Computed values

We ran transition-state theory on optB88-vdW//r²SCAN+rVV10 on the reaction Mo(CO)6 → MoC6O6(NH2)* (in which the surface's Si-N bond parts, with what it took from the surface in brackets) at a full inhibitor layer of butylamine (bound by BuNH2 → C4H11N*; 1.7 per nm²), less one molecule per cell, on a-Si3N4 surface bearing 4.3 NH2 groups and 4.3 NH groups per nm² (1.16 nm² supercell, gas pressure 10 Pa) (remark: not checked against measurements; its edge-sharing tetrahedra may be unusually reactive; one patch of a glass that a learned potential made; the slab has a lower form; with estimated vibrations) and found that its log10 of the net rate per site in s⁻¹, ignoring competing reactions (150 °C) is -8.1, its log10 of the net rate per site in s⁻¹, ignoring competing reactions (250 °C) is -6.9 and its log10 of the net rate per site in s⁻¹, ignoring competing reactions (350 °C) is -6.5.